First-principles data

| Crystal | Symmetry | System | Functional | Remark | Result |
|---|---|---|---|---|---|
| Ti2AlN | P63/mmc | interstitial B, most stable site, B next to 3 Al and 6 Ti, B taken from α-rhombohedral B | r²SCAN+rVV10 on rescaled r²SCAN geometries | not checked against measurements | solution energy E_sol excluding zero-point energy 0.77 eV |
| an extra Sn atom in amorphous SiOCN with 11% H | - | charge +1, Fermi level at mid-gap, mean over cells' lowest sites | HSE06 on r²SCAN geometries | not checked against measurements; the glass is a bond-switching model | insertion energy relative to an isolated Sn atom -0.75 eV |
| amorphous Al2O3 with one added Ta atom | - | charge 0, mean over cells' lowest sites | DD-PBE0 on r²SCAN geometries | not checked against measurements; a learned potential made the glass | insertion energy relative to an isolated Ta atom -3.07 eV |
| Ru2Al3 | I4/mmm | V_Al–Br complex, the lowest of the inequivalent Al sites, Br next to 5 Ru and 5 Al, including the vacancy's formation, Br taken from HBr with release of H2, removed Al referred to the pure element | RPBE on rescaled r²SCAN geometries | not checked against measurements | solution energy E_sol excluding zero-point energy 3.99 eV; zero-point-corrected dissolution energy (zero-point term from r²SCAN) 4.00 eV |
| pentatitanium trisilicide | P6_3/mcm | interstitial S atom, most stable site, S next to 6 Ti, S taken from H2S with release of H2 | r²SCAN | not checked against measurements | solution energy E_sol excluding zero-point energy -2.92 eV; solution energy E_sol including zero-point energy -2.99 eV |
| ditantalum nitride | P-31m | substitutional Ga on the Ta site | RPBE on r²SCAN geometries | not checked against measurements | solution energy of Ga relative to bulk Ga and bulk Ta 2.33 eV |
| tungsten carbide | P-6m2 | substitutional Fe on the W site, rich limits set by the pure elements or spontaneous vacancies, ignoring other compounds | RPBE on r²SCAN geometries | not checked against measurements | dissolution energy of Fe from bulk Fe (W-rich) 1.96 eV; dissolution energy of Fe from bulk Fe (C-rich) 1.55 eV |
| MoP | P-6m2 | Si on Mo's site | PBEsol on r²SCAN geometries | not checked against measurements | solution energy of Si relative to bulk Si and bulk Mo 3.76 eV |
| MoC | P-6m2 | interstitial Li | r²SCAN | not checked against measurements | dissolution energy of Li, referenced to bulk Li 2.38 eV |
| ditungsten carbide | P-31m | substitutional Bi on the W site, rich limits set by the pure elements or spontaneous vacancies, ignoring other compounds | PBEsol on r²SCAN geometries | not checked against measurements | dissolution energy of Bi from bulk Bi (W-rich) 5.53 eV; dissolution energy of Bi from bulk Bi (C-rich) 5.42 eV |
| an extra Co atom in amorphous Al2SiO5 | - | charge +3, Fermi level at mid-gap, mean over cells' lowest sites | r²SCAN | not checked against measurements; a learned potential made the glass; charge or spin leaves the guest in some cells | dissolution energy relative to bulk Co 4.37 eV; insertion energy relative to an isolated Co atom -0.26 eV |
| vanadium nitride | P-6m2 | interstitial Zn atom | optB86b-vdW on r²SCAN geometries | not checked against measurements; a structure wasn't relaxed in its final electronic state | dissolution energy of Zn, referenced to bulk Zn 9.73 eV |